Simulation summary

| formula | symmetry | system | theory | remark | result |
|---|---|---|---|---|---|
| AlRu | Pm-3m, no. 221 | Sc substituting for Ru, rich limits set by the pure elements or spontaneous vacancies, ignoring other compounds | optB86b-vdW on r2SCAN geometries | not checked against measurements | heat of solution of bulk scandium at the Ru-rich limit 0.24 eV; heat of solution of bulk scandium at the Al-rich limit -1.01 eV |
| gaseous WO(CH3)3Cl | - | - | ωB97X-D3(BJ) | - | magnitude of the dipole moment 1.62 D |
| bilayer of GaSe-type GaInS2 (S-In-Ga-S from the bottom) on SnSe2 with its upper layer shifted 7/12 of the cell's long diagonal from AbC CaaC stacking | - | sites lettered from the bottom, anions in capitals, strained to a common lattice, AbC AbbA is at 1/3 | r2SCAN+rVV10 | not checked against measurements | energy relative to AbC AbbA stacking 8.67 meV per unit cell; van der Waals gap (distance between facing atomic planes) 3.202 Å; dipole potential step (upper vacuum relative to lower vacuum) 325.4 mV |
| gaseous CoH(chd) | - | name: (1,3-cyclohexadiene)hydridocobalt | CCSD(T)//ωB97X-D3(BJ) | not checked against measurements; spin-contaminated | vertical ionization potential 7.57 eV; adiabatic ionization energy (AIE) including structural rearrangement of the cation 6.75 eV; VEA 0.44 eV |